First-principles data

Q: What does r2SCAN give for Al4NAs3 (Amm2) (+1% biaxial strain in the (001) plane)?
A: The lattice constant a is 3.821 Å, the lattice constant b is 7.680 Å, the lattice constant c is 10.54 Å, the density is 3.721 g/cm³, the mean distance to the nearest neighbour is 2.194 Å and the shortest distance from N to its first shell of neighbours is 1.973 Å.